Computed values

Within r2SCAN, a near-interface Ga dangling bond with three N back-bonds at SiO₂ on both polar faces of GaN (0.7 Å into the GaN from interface 1, the Ga face, (0001), of GaN against SiO2, total charge 0, reaction: Ga• + H2O → Ga-OH + H) (remark: one path at one site in one model; the released atom ends up bonded, not free; more than one step, with one saddle converged; not checked against measurements) is found to have a ΔE‡ (forward) of 1.69 eV.

Within r2SCAN, an O atom (neighbours Ga at 1.88 Å (which has 4 O), Ga at 1.89 Å (4 O), Zn at 2.06 Å (3 O), Zn at 2.31 Å (4 O); 3.66 Å from the defect) at an O vacancy holding one H (charge 0; as H on metal; the missing O was bonded to 1 Ga and 3 Zn; nearest metals Ga at 1.6 Å, Zn at 2.0 Å, Zn at 2.1 Å, Zn at 2.8 Å and Ga at 3.2 Å) in a-Ga-Zn-O (cation ratio Ga:Zn = 1:5) (remark: not checked against measurements; a learned potential made the glass; this form is never the stable one in HSE06) is found to have an oxygen-17 isotropic hyperfine coupling (HFC) of -48.6 MHz, a principal value of A(¹⁷O) with the smallest magnitude of -42.5 MHz, a principal ¹⁷O HFCC (middle in magnitude) of -42.7 MHz and a largest-magnitude principal value of the ¹⁷O hyperfine tensor of -60.6 MHz.

missing O atom with 2 H atoms added, near the boundary of amorphous Al₂O₃ on amorphous InGaZn₄O₇ (2.2 Å into the a-InGaZn₄O₇ from interface 1) was studied in HSE06 (remark: one site in one model; the passivant doesn't stay bonded at the defect), where its total spin magnetisation in charge state +4 equals 0.00 μB.

gaseous GaMe(OAc) (name: (acetato)(methyl)gallium) was studied in CCSD(T)//ωB97X-D3(BJ) (remark: not checked against measurements), where its vertical IE equals 7.60 eV, its ionization energy (adiabatic) equals 6.35 eV, its VEA equals 0.95 eV, its adiabatic electron affinity (AEA) equals 1.52 eV and its vertical detachment energy of the anion equals 2.19 eV.

An ordered monolayer of the phosphonic acid C11H25O4P (R-PO(OH)2 → RPO3H* + ½ H2, R = 11-hydroxyundecyl) on bare Co(0001) (3.17 molecules per nm², 1 per cell) was studied in r2SCAN+rVV10 on rev-vdW-DF2 geometries (remark: not checked against measurements), where its average reaction energy per adsorbate (uncoated surface and gas as reference, negative = favourable) equals -2.72 eV and its work function of the surface without the monolayer equals 5.11 eV.

A Ga atom (bonded to 4 O at 1.83 to 1.88 Å) in amorphous mixed oxide of indium, gallium and zinc in the atomic proportions 1:3:6 (pristine, quenched model 1) was studied in r2SCAN (remark: such values missed their lab check; a learned potential made the glass), where its ⁷¹Ga C_Q equals 18.7 MHz and its η (EFG) equals 0.35.

Within r2SCAN+rVV10, ZrO₂ (polar orthorhombic, No. 29) doped with Al and V on 9.38% and 9.38% of the cation sites respectively (zero pressure, one Zr₂₆Al₃V₃O₆₄ SQS) (remark: the polar phase is strongly distorted) is found to have an O effective coordination number of 2.8 and an average bond distance of O to its bonded neighbors of 2.049 Å.

The reaction N(surface) + 3/2 F2(g) → 3 F(surface) + 1/2 N2(g) on initially bare (101̄0) surface of AlN after replacing 1.1 N per nm² with 3 F each (0.93 nm² surface cell) was studied in r2SCAN+rVV10 (remark: not checked against measurements), where its average ΔE of reaction over the coverage range from zero to the present coverage equals -14.51 eV.

Within r2SCAN+rVV10, a neutral Y atom on Al's site in clean AlN(112̄0) surface (1.07 nm² supercell) (remark: charges from the smooth valence density) is found to have a Bader charge of the Y atom (in the top atomic layer) of 2.01 e, a Bader charge of the Y atom (in the second atomic layer) of 1.98 e, a Bader charge of the Y atom (in the third atomic layer) of 1.97 e, a Bader charge of the Y atom (in the fourth atomic layer) of 1.96 e and a Bader charge of the Y atom (in the fifth atomic layer) of 1.96 e.

an isolated pair of neutral C and Rb atoms (lowest electronic state found, head-on collision, by centre-of-mass energy) was studied in scalar-relativistic Hartree-Fock (remark: not checked against measurements), where its minimum interatomic separation R_min in a collision at 1 eV equals 1.971 Å, its minimum interatomic separation R_min in a collision at 3 eV equals 1.796 Å, its minimum interatomic separation R_min in a collision at 10 eV equals 1.400 Å, its minimum interatomic separation R_min in a collision at 30 eV equals 1.107 Å, its minimum interatomic separation R_min in a collision at 100 eV equals 0.840 Å and its minimum interatomic separation R_min in a collision at 300 eV equals 0.601 Å.

one N atom replacing one O atom in amorphous Ga-Zn oxide (Ga:Zn atomic ratio 1:2) (at an O site with original bond lengths of 1.83 and 1.85 Å (Ga–O) and 1.99 Å (Zn–O)) was studied in HISS (remark: a learned potential made the glass; not checked against measurements, and a related check on crystals missed; one site in one model), where its energy change on filling the oxygen vacancy from ½N₂ (charge 0 before and -1 after, Fermi level at the conduction band edge, negative if favourable) equals -1.32 eV and its energy change on filling the oxygen vacancy from ½N₂ (charge +2 before and -1 after, Fermi level at the conduction band edge, negative if favourable) equals -3.64 eV.

Within ωB97M-V//r2SCAN+rVV10, the reaction O-H* + Hf(OiPr)4 → O-Hf(OiPr)3* + iPrOH (Hf(OiPr)4 = tetraisopropoxohafnium) at a full inhibitor layer of acetic acid (bound by AcOH + OH* → C2H3O2* + H2O; 3.4 per nm²), less one molecule per cell, on amorphous SiO₂ with 4.1 OH/nm² (1.45 nm² supercell) (remark: not checked against measurements; one patch of a glass that a learned potential made; the separated products may be too high; the slab has a lower form) is found to have a reaction energy including product desorption, relative to the separated reactants of -0.95 eV.

Within HSE06, an In atom (bonded to 5 O at 2.02 to 2.26 Å; 0.7 Å into the amorphous SiO2 from the interface) in a stack of a-SiO₂/a-InGaZnO₄ stack (remark: one small model of the interface) is found to have a q_IAO(In) in the ground state of 1.28 e.

Si-O cleavage by aqueous HF/H₃PO₄ in a Si(OSiH₃)₂(OH)-OSiH₃ cluster representing SiO₂ (3 additional explicit water molecules, 1 M preassociated etchant, associative pathway) was studied in ωB97M-V/SMD//B3LYP-D4 (remark: this method missed its lab check; the change with temperature is unreliable), where its Gibbs free energy barrier at 80 °C (largest rise from the reactants or any preceding minimum) equals 73.9 kJ/mol, its decadic logarithm of the Eyring–Polanyi rate per bond in s⁻¹ at 80 °C with the pre-formed etchant complex at 1 mol dm⁻³ equals 1.9, its Gibbs free energy barrier at 160 °C (largest rise from the reactants or any preceding minimum) equals 92.1 kJ/mol and its decadic logarithm of the Eyring–Polanyi rate per bond in s⁻¹ at 160 °C with the pre-formed etchant complex at 1 mol dm⁻³ equals 1.8.

Within PBE0-D3(BJ)//ωB97X-D3(BJ), dissociative electron capture by gaseous SiF(OH) to form the SiF⁻ anion and neutral OH (remark: not checked against measurements) is found to have a thermochemical onset at 0 K of 4.37 eV.

the asymmetric 40.5° grain boundary (5 -14 3)/(-5 -13 6) (Σ23) in CsCl-type IrAl was studied in LAK + Landauer transport (remark: the same calculation in r2SCAN missed its lab check on pure metals' clean boundaries; a form of nearly equal energy has another resistance; may not be converged), where its specific resistance equals 9.47 fΩ m², its mean electron reflection probability for incidence from the (5 1̄4 3) grain equals 73.0 %, its mean electron reflection probability for incidence from the (5̄ 1̄3 6) grain equals 72.8 % and its Landauer conductance per unit area equals 0.07703 ×10¹⁵ S/m².

Within PBEsol, the band of the Si-O stretch of O bonded to two Al and Si (mixed with the skeletal bend at Si bonded to three C and O; one mode per cell) at the reacting site after the step O-H* + SiMe3Cl → O-SiMe3* + HCl on hydroxylated α-Al2O3(0001), with 15.3 bridging OH per nm² (1.4 nm² cell) (remark: not checked against measurements; the product may have lower forms) is found to have an IR intensity per cell with the field normal to the surface of 160 km/mol.

A Ga atom (bonded to 4 O; 3.82 Å from the defect) at an O vacancy (charge +2; the missing O was bonded to 3 In and 1 Ga; nearest metals In at 2.2 Å, In at 2.3 Å, In at 2.4 Å, Ga at 2.4 Å and In at 3.1 Å) in amorphous In-Ga-Zn oxide (In:Ga:Zn = 4:1:1) was studied in LAK on r2SCAN geometries (remark: such values missed their lab check; a learned potential made the glass; the sign means little, as η is near 1), where its ⁷¹Ga C_Q equals -21.9 MHz.

Within r2SCAN+rVV10, a free-standing (101) film of 5 cation layers cut from rutile (P42/mnm) GeO2 (bare) (remark: this method missed its lab check) is found to have a (d_1,2 − d_bulk)/d_bulk for cation planes numbered from the surface (mean over both sides of the slab) of -0.2 % and a (d_2,3 − d_bulk)/d_bulk for cation planes numbered from the surface (mean over both sides of the slab) of 0.3 %.

Within PBEsol, Mn-substituted Pbca HfO₂ (antipolar orthorhombic), Mn/(all cations) = 6.25%, compensating O vacancy site fraction = 3.12% (zero pressure, one Hf₃₀Mn₂O₆₂ SQS) (remark: not checked against measurements) is found to have an E − E_Pca2_1 of -14.4 meV per formula unit.

Within HSE06 (partly with r2SCAN force constants) + T-matrix and Boltzmann transport, the point defect N_O in β-gallium oxide (3-fold O site (2 tetrahedral Ga neighbors), q = -1, without phonon–carrier scattering, n_def = 1e20 cm⁻³, isotropic average) (remark: the same calculation in r2SCAN missed its lab check on dopants that give free carriers; the defect's scattering is probably a little low) is found to have a LTC at 300 K with the defect modelled solely by changes in interatomic force constants of 15.7 W/m-K.

Within ωB97M-V without VV10//ωB97X-D3(BJ), gaseous ZrCp2 (name: bis(cyclopentadienyl)zirconium) (remark: not checked against measurements) is found to have an average static electronic dipole polarizability of 23.1 Å³.

Within r2SCAN+rVV10, FE Hf₀.₅Zr₀.₅O₂(111) (Pca2_1) between (111)-oriented rhodium plates with no voltage across them (thickness = 6 cation planes, ordered alloy configuration, misfit strain applied to the fcc Rh electrodes, abrupt interfaces and a single domain assumed, polarization w.r.t. nonpolar cubic fluorite) (remark: not checked against measurements) is found to have an out-of-plane polarization at the film center normalized to the bulk value of 105 %.

Within PBEsol, tetragonal (P42/nmc) Hf₀.₂₅Zr₀.₇₅O₂ with uncompensated O vacancies on 1.56% of the O sites (zero pressure, one Zr₂₄Hf₈O₆₃ SQS) (remark: not checked against measurements) is found to have a shortest edge length of the pseudo-cubic unit cell of 5.061 Å, an intermediate-length cell edge in the pseudocubic setting of 5.061 Å and a longest pseudocubic lattice constant of 5.171 Å.